Si(SiH3)3-Br + OH⁻ (Si-Br cleavage in water, cluster model of halogen-etched Si), 4 more waters included explicitly, 1 mol dm⁻³ etchant, proceeds directly with no adduct by ωB97M-V/C-PCM//B3LYP-D4 (remark: this method missed its lab check; the change with temperature is unreliable; rough, as its top isn't a saddle) => log10 of the Eyring rate constant per bond (s⁻¹) at 80 °C and 1 M etchant 6.6
the aqueous cleavage of the Hf-N bond of Hf(NH2)3-NHHf(NH2)3 (a cluster model of a nitrogen-rich nitride of Hf) by H3PO4, 3 further explicit waters, etchant at 1 mol/L, a path on which the metal first binds the new group by PBE0-D3(BJ)/SMD//B3LYP-D4 (remark: this method missed its lab check; the change with temperature is unreliable; the metal has fewer neighbors than in many solids, so may react far more easily than its film; the metal may hold too few waters; ωB97M-V's barriers on metals are below measured ones; forms with a further bridge, which can be much lower, were left out) => log10 of the Eyring rate constant per bond (s⁻¹) at 80 °C and 1 M etchant 2.4
the aqueous cleavage of the Si-O bond of Si(CH2SiH3)(OH)2-OSiH3 (a cluster model of a low-k film or a silane's monolayer) by water (helped by H3PO4), 3 further explicit waters, etchant at 1 mol/L, associative path by ωB97M-V/C-PCM//B3LYP-D4 (remark: this method missed its lab check; the change with temperature is unreliable) => log10 of the Eyring rate constant per bond (s⁻¹) at 80 °C and 1 M etchant -4.3, log10 of the Eyring rate constant per bond (s⁻¹) at 160 °C and 1 M etchant -3.2
aqueous cleavage of the Si-O bond of Si(CH=CH2)(CH3)2-OSiH3 (a cluster model of a silylated oxide or low-k film) by acid hydrolysis with H3O⁺, 3 more waters included explicitly, 1 mol dm⁻³ etchant, proceeds directly with no adduct by PBE0-D3(BJ)/SMD//B3LYP-D4 (remark: this method missed its lab check; the change with temperature is unreliable; probably too high, as the hydronium must stay beside the bond) => log10 of the Eyring rate constant per bond (s⁻¹) at 80 °C and 1 M etchant -2.5, log10 of the Eyring rate constant per bond (s⁻¹) at 160 °C and 1 M etchant -1.0
rupture of the Si–N bond of Si(CH2SiH3)(OH)2-NHSiH3 (a molecular model of SiCN) in water on attack by HO2⁻ (whose O–O linkage stays intact), plus 3 explicit H2O, etchant conc. 1 M, proceeding associatively by LC-ωPBE-D3(BJ)/SMD//B3LYP-D4 (remark: this method missed its lab check; the change with temperature is unreliable; ωB97M-V's Si-N barriers are far below those from measured etch rates) => log10 of the Eyring rate constant per bond (s⁻¹) at 80 °C and 1 M etchant 3.3
NH2O⁻-induced Si–Si cleavage of SiH(SiH3)F-SiH3 in water (cluster model for Si), plus 3 explicit H2O, etchant conc. 1 M, proceeding associatively by DLPNO-CCSD(T)/CBS//B3LYP-D4 plus ωB97M-V/SMD solvation (remark: this method missed its lab check; the change with temperature is unreliable) => log10 of the Eyring rate constant per bond (s⁻¹) at 80 °C and 1 M etchant 3.8
cleavage of the Si–O bond in the Al silicate model cluster Si(OH)3-OAl(OH)2(H2O) by aqueous HF in the presence of H3O⁺, 3 additional explicit water molecules, 1 M preassociated etchant, associative pathway by ωB97M-V/SMD//B3LYP-D4 (remark: this method missed its lab check; the metal has fewer neighbors than in many solids, so may react far more easily than its film; the metal may hold too few waters; forms with a further bridge, which can be much lower, were left out) => per-bond log10 TST rate (rate in s⁻¹) for 1 M preassociated etchant at T = 25 °C 2.5
aqueous cleavage of the Si-O bond of Si(OH)2-O in the ring Si(OH)2O(SiH2O)4 (a cluster model of SiO2) by HF with H3PO4, 3 additional explicit water molecules, 1 M preassociated etchant, associative pathway by PBE0-D3(BJ)/SMD//B3LYP-D4 (remark: this method missed its lab check; the change with temperature is unreliable) => per-bond log10 TST rate (rate in s⁻¹) for 1 M preassociated etchant at T = 80 °C 4.2, per-bond log10 TST rate (rate in s⁻¹) for 1 M preassociated etchant at T = 160 °C 3.8